Computed values

## InSnSb2 (space group Cmmm), at the lattice parameters of AuSnSb2
r2SCAN results
average DOS within approximately ±0.2 eV of the Fermi level: 0.519 states/eV per atom

## Ge6SiC (space group P3m1)
optB88-vdW results
lowest zone-center optical phonon frequency (negative if imaginary): 51.22 cm⁻¹

## Sr2Ag2PAs (space group P-6m2), at a pressure of 4 GPa
r2SCAN results
theoretical bandgap: 0.50 eV

## Zn2TeS (space group Pmc2_1)
GW (G₀W₀@PBE) results
theoretical bandgap: 2.15 eV
experiment: ZnS0.5Te0.5 (alloy): band gap 2.36 eV

## KNaLiP (space group R3m)
PET-OMat-S (machine-learned potential) results
atomic volume: 26.8 Å3/atom

## Ga5NAs4 (space group R3m)
LDA results
formation energy per atom: -0.25 eV/atom

## V2MoCr (space group F-43m), (001) plane strained biaxially by -1.5%
MS1 results
atomic volume: 13.0 Å3/atom

## TiNiCo4 (space group F-43m)
r2SCAN results
remark: doubtful
formation energy per atom: -0.11 eV/atom

## KLi2P (space group R-3m)
r2SCAN results
a-axis length: 4.292 Å
unit-cell edge length c: 16.46 Å
mass per unit volume: 1.592 g/cm^3
average nearest-neighbour interatomic distance: 2.646 Å

## MgCdZn2S3Se (space group Cm)
LDA results
theoretical bandgap: 1.69 eV

## MoFeCoPb (space group F-43m)
HSE06 results
average DOS within approximately ±0.2 eV of the Fermi level: 0.642 states/eV per atom
degree of spin polarisation around EF: -25.30 %
maximum local spin moment: 2.835 μ_B

## TaH (space group Cccm)
PBEsol results
bulk modulus B: 219 GPa

## Na2YInO4 (space group P2/m)
SevenNet-l3i5 (machine-learned potential) results
formation energy per atom: -2.20 eV/atom

## KLiBe2Bi2 (space group P-3m1)
r²SCAN+D3(BJ) results
remark: doubtful: it includes the strain energy of another functional's geometry
formation energy per atom: -0.15 eV/atom

## Tl2VF6 (space group Fm-3m), -0.8% [111] uniaxial strain
r2SCAN results
remark: doubtful: the cells may be in different spin or electronic states, so their differences needn't come from the stated change; without LO-TO splitting
highest Γ-point phonon frequency: 594 cm⁻¹

## CaLaPd2As2 (space group P-3m1), +3.6% uniaxial strain along [11-20]
PBEsol results
average DOS within approximately ±0.2 eV of the Fermi level: 0.377 states/eV per atom
uniaxial normal stress (compression negative): 3.897 GPa